Relaxed structures from a DFT study of an ordered alloy with Sc on 1 of 8 Ga sites in GaAs (F-43m); neutral Ga7ScAs8 cell of symmetry F-43m, in tension along [111]

They can include metastable forms, forms that only their symmetry keeps from distorting, and reference structures, such as a clean host or a free molecule. Many lattices were held, and may come from another functional.

The crystal with its guest (Ga7ScAs8), relaxed in r2SCAN with the lattice free:
{"group": "F-43m", "cell": {"a": 11.471}, "sites": [["As", "16e", 0.125, 0.125, 0.125], ["As", "16e", 0.1294, 0.1294, 0.6294], ["Ga", "4a", 0, 0, 0], ["Ga", "24g", 0.0007, 0.25, 0.75], ["Sc", "4b", 0, 0, 0.5]]}
